Y2TaSbO8 (P2, #3)
functional: PW91
remark: doubtful
orientationally averaged effective hole mass (harmonic average): 3.545 mₑ

Ga4AlIn3O12 (R3, #146)
functional: LDA
remark: doubtful
orientationally averaged effective hole mass (harmonic average): 2.304 mₑ